Simulation summary

With GW (G0W0@PBEsol), we obtain for KLaTi2O6 in P4/mmm (starting from the Amm2 structure) a calculated lowest direct bandgap of 3.651 eV.
With DFT (r2SCAN), we obtain for ordered Ge0.75Si0.25 in P3m1 (ε_biax = +1.5% in the (0001) plane, all other strains zero) an elastic strain energy of 5.588 meV atom⁻¹ and an average in-plane stress (tensile positive) of 2.915 GPa.